Computed values

r2SCAN+rVV10 predicts that the reaction N-H* + Ru(tmm)(CO)3 → N-Ru(CO)3(tmm·H)* (Ru(tmm)(CO)3 = tricarbonyl(trimethylenemethane)ruthenium) on (101) surface of α-cristobalite SiO2 at a coverage of 4.9 NH2 nm⁻² (in-plane cell area 1.63 nm²) (remark: not checked against measurements; the slab has a lower form; the surface is metastable, as it has a lower form) has a final-state energy with products adsorbed, relative to reactants at infinite separation of -0.25 eV.
ωB97M-V//r2SCAN+rVV10 predicts that the reaction [C8H17O3P]* + HfCl4 → Cl* + [C8H17O3P]HfCl3* at a full inhibitor layer of octylphosphonic acid (bound by OctPO3H2 + OH* → PC8H17O3* + H* + H2O; 5.0 per nm²) on a-HfO2 with an OH site density of 6.7 sites/nm² (in-plane cell area 1.19 nm²) (remark: not checked against measurements; one patch of a glass that a learned potential made; the reference layer relaxed to a lower form) has a final-state energy with products adsorbed, relative to reactants at infinite separation of 0.10 eV.
optB88-vdW//r2SCAN+rVV10 gives HfI4 adsorbed on a full inhibitor layer of butylphosphonic acid (bound by BuPO3H2 → PC4H10O3* + ½ H2; 5.4 per nm²) on bare Cu(111) (1.48 nm² cell) (remark: not checked against measurements) a molecular adsorption energy, E(surface + molecule) − E(surface) − E(molecule) of -0.51 eV.
r2SCAN+rVV10 predicts that the reaction Hf(NMe2)4 → C8H23HfN4* + H* (by C-H scission; Hf(NMe2)4 = tetrakis(dimethylamido)hafnium) at a full inhibitor layer of butyl(dimethylamino)dimethylsilane (bound by SiMe2(nBu)(NMe2) → SiC8H20N* + ½ H2; 1.9 per nm²), less one molecule per cell, on bare Ru(0001) (1.57 nm² cell) (remark: not checked against measurements; a higher saddle may lie on the way; an unconfirmed saddle; the inhibitors move aside, over an unknown barrier) has a transition-state energy relative to the separated reactants of -2.17 eV, a surface reaction barrier starting from the adsorbed state of 0.21 eV and a ΔETS = ETS(with inhibitor) − ETS(without inhibitor), best site on each surface of 1.40 eV.
rev-vdW-DF2//r2SCAN+rVV10 gives the reaction Ru(tmm)(CO)3 → Ru(tmm)(CO)2* + CO (Ru(tmm)(CO)3 = tricarbonyl(trimethylenemethane)ruthenium) on TiN(111), with a full layer of NH in the places of the next N (0.93 nm² cell) (remark: r2SCAN+rVV10 missed its lab check on barriers) a surface reaction barrier starting from the adsorbed state of 1.68 eV and a transition-state energy relative to the separated reactants of 1.26 eV.
transition-state theory on optB88-vdW//r2SCAN+rVV10 gives the reaction Ta(NMe2)5 → Ta(NMe2)4* + NMe2* (Ta(NMe2)5 = pentakis(dimethylamido)tantalum) at a full inhibitor layer of butanethiol (bound by BuSH → C4H9S* + ½ H2; 6.1 per nm²) on clean W(110) (1.48 nm² supercell, gas pressure 10 Pa) (remark: not checked against measurements; a surface atom is drawn up, over an unknown barrier; from a constrained structure, not a true saddle; its electronic state is in doubt; the final products' energy is unknown; with estimated vibrations) a base-10 logarithm of the per-site net rate in s⁻¹ at 150 °C, assuming no competing reactions of -123.6, a base-10 logarithm of the per-site net rate in s⁻¹ at 250 °C, assuming no competing reactions of -101.2 and a base-10 logarithm of the per-site net rate in s⁻¹ at 350 °C, assuming no competing reactions of -85.9.
transition-state theory on r2SCAN+rVV10 (no better than guessing on published processes) gives the initial uptake of tetrakis(dimethylamido)hafnium with no inhibitor on bare Ta(110) vs. a-HfO2 (6.7 OH/nm²) (precursor supplied at 10 Pa) (remark: this method missed its lab check on sticking probabilities; first steps on ideal surfaces, not a film's selectivity; one patch of a glass that a learned potential made; this approach missed its lab check on selectivity; uptake on Ta(110) may be too high) a log10 of the uptake rate ratio of Ta(110) to HfO2 at 150 °C of 0.0, a log10 of the uptake rate ratio of Ta(110) to HfO2 at 250 °C of 0.0 and a log10 of the uptake rate ratio of Ta(110) to HfO2 at 350 °C of 0.0.